Computed values

DFT-r2SCAN run on P segregant at the coincidence interface between Rh(111) and β-Si3N4(0001), substituting on the most open Rh site, one solute atom per 1.56 nm², matched at 25:3 surface cells, rotated by 30°, Si3N4 strained by 2% and 2% (remark: not checked against measurements; an idealized interface, with no sites tried inside the Si3N4) finished: segregation energy relative to a substitutional site in bulk Rh (negative = favorable segregation) = -1.08 eV
DFT-r2SCAN run on Mo segregant at the Al-terminated Rh(111)/α-Al2O3(0001) coincidence interface, solute on the most compressed Rh site, one per 0.75 nm², 3:1 cell match, 30° rotation, Al2O3 strain -2.2% and -2.2% (remark: not checked against measurements; an idealized interface, with no sites tried inside the Al2O3; the cell's two interfaces act on each other across the thin layer; the host has moments that may be an artifact) finished: segregation energy relative to a substitutional site in bulk Rh (negative = favorable segregation) = 0.34 eV